Calculated properties

PET-OMAD-S (machine-learned potential) predicts that ruthenium at the zinc position (Ru_Zn) in Ti₂ZnN MAX phase (substituted fraction x = 1/8) has a substitution energy E_sub of 0.25 eV. r²SCAN gives substitutional cobalt (Co_Ge) (site 1 of 2) in germanium (P4₃2₁2) (substituted fraction x = 1/48) a substitution energy E_sub of 2.22 eV. GGA-PBEsol gives rhenium at the gallium position (Re_Ga) in gallium arsenide (substituted fraction x = 1/16) a substitution energy E_sub of 3.18 eV. r²SCAN gives silver at the zinc position (Ag_Zn) (site 2 of 2) in β-zinc diphosphide (substituted fraction x = 1/16) (remark: doubtful) a substitution energy E_sub of 1.33 eV. SevenNet-0 (machine-learned potential) gives selenium at the silver position (Se_Ag) in β-silver aluminate (substituted fraction x = 1/8) a substitution energy E_sub of 1.24 eV. PET-MAD-S 1.6 (machine-learned potential) predicts that aluminum at the tin position (Al_Sn) in velikite (Cu₂HgSnS₄) (substituted fraction x = 1/4) has a substitution energy E_sub of -1.99 eV. DFT-LDA predicts that Nb substituting for Te (6-fold site) in β-As2Te3 (R-3m) (1 in 21) (remark: doubtful: it includes the strain energy of another functional's geometry) has a substitution energy E_sub of 1.65 eV. optB86b-vdW gives iridium at the niobium position (Ir_Nb) (site 2 of 2) in niobium diselenide (P6₃/mmc) (substituted fraction x = 1/12) (remark: doubtful: it includes the strain energy of another functional's geometry) a substitution energy E_sub of 1.95 eV. DFT-LDA gives bromine at the chlorine position (Br_Cl) in Cs₂NbClI₅ (I4mm) (substituted fraction x = 1/4) (remark: doubtful: it includes the strain energy of another functional's geometry) a substitution energy E_sub of 0.25 eV. GGA-PBEsol predicts that tungsten at the niobium position (W_Nb) in KNaEuNbO₅ (P4/nmm) (substituted fraction x = 1/4) has a substitution energy E_sub of 0.56 eV. HSE gives hafnium at the niobium position (Hf_Nb) in Nb₃Rh (Pm3̄n) (substituted fraction x = 1/24) (remark: doubtful: it includes the strain energy of another functional's geometry) a substitution energy E_sub of -0.06 eV. MACE-MPA-0 (machine-learned potential) predicts that bromine at the sulfur position (Br_S) (site 3 of 3) in Cd₅ZnS₅Se (R3) (substituted fraction x = 1/10) has a substitution energy E_sub of 0.23 eV.